Simulation summary

When Nd3NiGaS7 [P63] is calculated with r²SCAN, the electrons per atom (filled shells, Nd 5d) is 1.8, the electrons per atom (filled shells, Ni 3d) is 8.5, the band centre from the valence band top (filled shells, Ni 3d) is -2.19 eV, the electrons per atom (filled shells, Ga 4s) is 0.9, the band centre from the valence band top (filled shells, Ga 4s) is -7.78 eV and the electrons per atom (filled shells, Ga 4p) is 1.7. We ran r²SCAN on LaAu4Al [Cmmm, no. 65] and found that its states at the Fermi level is 0.41 per eV per atom. We ran r²SCAN on Ti4C3N [Pm-3m] and found that its formation energy is -1.3 eV per atom. When CaLa2PdIn3Ge2 [Amm2] is calculated with r²SCAN, the absorption of a small sphere in water (400 to 700 nm) is 14 μm²/μm³ and the absorption of a small sphere in water (700 to 1350 nm) is 3.9 μm²/μm³. When Ba2Au2BiAs [P-6m2] is calculated with r²SCAN+rVV10, the volume is 30 Å³ per atom. When YPd5Au2 [Pbam, no. 55] is calculated with r²SCAN, the field gradient Vzz (Y) is 2.44 ×10²¹ V/m² and the field gradient's asymmetry (Y) is 0.10. We ran r²SCAN on SrRh2Sb2 [I4/mmm, no. 139] and found that its permittivity at 633 nm (ε1) is 0.62 and its permittivity at 633 nm (ε2) is 14. We ran r²SCAN+rVV10 on AgAuBi6 [R-3] and found that its plasma frequency is 5.36 eV, its rms Fermi velocity is 7.98 ×10⁵ m/s, its resistivity times mean free path is 14.9 ×10⁻¹⁶ Ω m², its lowest plasma frequency is 5.34 eV, its highest plasma frequency is 5.38 eV and its resistivity times mean free path along best axis is 14.8 ×10⁻¹⁶ Ω m². We ran r²SCAN on Pd6Ag5Te [Immm, no. 71] and found that its formation energy is -0.1 eV per atom. We ran r²SCAN on SrAg6Sb2 [P4/mmm, no. 123] (remark: metallic, and in good metals electrons carry most of the heat) and found that its bulk over shear modulus is 4.55, its longitudinal sound speed is 3.08 km/s, its transverse sound speed is 1.27 km/s, its mean sound speed is 1.44 km/s, its Debye temperature is 152 K and its minimum lattice thermal conductivity is 0.39 W/(m K). When NiIr [I41/amd, no. 141] is calculated with r²SCAN (remark: metallic, and in good metals electrons carry most of the heat), the bulk over shear modulus is 2.06, the longitudinal sound speed is 5.38 km/s, the transverse sound speed is 2.92 km/s, the mean sound speed is 3.26 km/s, the Debye temperature is 419 K and the minimum lattice thermal conductivity is 1.2 W/(m K). When Sr2MgPd3Ge4 [P-4m2, no. 115] is calculated with r²SCAN, the quadrupole coupling size (Mg) is 0.579 MHz and the highest NQR line (Mg) is 0.174 MHz. When ordered ZnIn0.5Ga0.5Cl3 [C2/c, no. 15] is calculated with r²SCAN+rVV10, the formation energy is -1.2 eV per atom. Measurements on TiH2 (Fm-3m) find a density of 3.752 g/cm³ (fcc). We ran r²SCAN on δ-titanium hydride [Fm-3m, no. 225] (remark: elastically unstable) and found that its density is 3.88 g/cm³. When ordered Ba0.05Ca0.95 [P4/mmm, no. 123] is calculated with r²SCAN, the bulk modulus is 17 GPa. We ran HSE on LuZn3N3 [P63/mmc, no. 194] and found that its computed band gap is 1.7 eV. When BaCaHgP2 [Cmc21, no. 36] is calculated with r²SCAN + spin-orbit coupling, the valence spin splitting is 0.00 meV, the valence spin splitting coefficient α is 0.27 eV Å and the conduction spin splitting is 0.00 meV. We ran r²SCAN on Na2MgTeS4 [Imma, no. 74] and found that its electron mass (along a) is 0.16 m_e, its electron mass (along c) is 0.53 m_e and its electron mass (along b) is 0.63 m_e. We ran r²SCAN on Cu9Au2Ge [P4/mmm, no. 123] and found that its formation energy is 0.0 eV per atom. We ran r²SCAN on Sr2PdGa3Sn4 [P-4m2, no. 115] and found that its electrons per atom (filled shells, Sn 5s) is 1.4, its band centre from the Fermi level (filled shells, Sn 5s) is -7.48 eV, its electrons per atom (filled shells, Sn 5p) is 2.8 and its band centre from the Fermi level (filled shells, Sn 5p) is -3.17 eV. When TiAu4 [I4/m, no. 87] is calculated with r²SCAN, the elastic constant (C16) is -1.6 GPa. We ran r²SCAN on Hf2IrCu [P21/m, no. 11] and found that its absorption of a small sphere in water (400 to 700 nm) is 15 μm²/μm³ and its absorption of a small sphere in water (700 to 1350 nm) is 5.0 μm²/μm³. When Ca2CuAu7 [P-4m2, no. 115] is calculated with r²SCAN, the plasma frequency is 4.77 eV, the rms Fermi velocity is 6.53 ×10⁵ m/s, the resistivity times mean free path is 16.4 ×10⁻¹⁶ Ω m², the lowest plasma frequency is 4.22 eV, the highest plasma frequency is 5.72 eV and the resistivity times mean free path along best axis is 10.6 ×10⁻¹⁶ Ω m². When YAgZn [P63/mmc, no. 194] is calculated with r²SCAN, the unscreened plasma energy of free electrons is 5.22 eV, the lowest plasmon is 12.24 eV, the plasmonic quality −ε1/ε2 at 633 nm is 1.3, the sunlight absorbed by an opaque piece is 31 %, the daylight through a 10 nm film is 46 % and the width of hyperbolic range is 0.00 eV. We ran r²SCAN+rVV10 on C4H10N8NiS2 [C2/c, no. 15] and found that its mean Bader basin volume (Ni) is 11.5 Å³, its mean Bader basin volume (C) is 5.4 Å³, its mean Bader basin volume (N) is 13.7 Å³, its mean Bader basin volume (H) is 3.3 Å³ and its mean Bader basin volume (S) is 31.0 Å³. We ran r²SCAN on Ca2Au3Bi [P6/mmm, no. 191] and found that its mean Bader charge (Ca) is 1.44 e, its mean Bader charge (Au) is -0.80 e and its mean Bader charge (Bi) is -0.50 e. When Sc4AgGaAl2 [R-3m, no. 166] is calculated with r²SCAN, the permittivity at 633 nm (ε1) is 0.91 and the permittivity at 633 nm (ε2) is 22. When ReFeP [Pnma, no. 62] is calculated with r²SCAN (remark: metallic, and in good metals electrons carry most of the heat), the bulk over shear modulus is 1.78, the longitudinal sound speed is 6.48 km/s, the transverse sound speed is 3.67 km/s, the mean sound speed is 4.09 km/s, the Debye temperature is 537 K and the minimum lattice thermal conductivity is 1.5 W/(m K). When Zn3In5 [P-1, no. 2] is calculated with r²SCAN, the states at the Fermi level per eV per atom of its element (Zn 3d) is 0.008, the states at the Fermi level per eV per atom of its element (In 5s) is 0.098 and the states at the Fermi level per eV per atom of its element (In 5p) is 0.36. We ran r²SCAN+rVV10 on TlErSe2 [R-3m, no. 166] and found that its electron mass (in the ab plane) is 0.90 m_e and its electron mass (along c) is 0.73 m_e. When La2MgIr2Al [Ibam, no. 72] is calculated with r²SCAN, the wavelength (dip in reflectance) is 560 nm and the reflectance (dip in reflectance) is 46 %. We ran r²SCAN on LaNiPdSb2 [P4/nmm] and found that its unscreened plasma energy of free electrons is 3.73 eV, its least unscreened plasma energy over polarisations is 2.99 eV, its lowest plasmon is 14.50 eV, its sunlight absorbed by an opaque piece is 46 %, its daylight through a 10 nm film is 30 % and its width of hyperbolic range is 0.00 eV.